TiI4 on hydroxylated monoclinic ZrO2(-111) with 4.5 bridging OH per nm², adsorbed without dissociation, 0.75/nm² by RPBE-D3//r2SCAN+rVV10 (remark: not checked against measurements; a bond of the surface opens) => adsorbate binding energy Eb (more negative = stronger binding) -2.09 eV
ZrB2 in P6/mmm, AlB2-type structure, in shear on (10-10) along [0001], other stresses relaxed by RPBE (remark: not checked against measurements; the crystal gives way abruptly) => γ_eng at τ_peak 28 %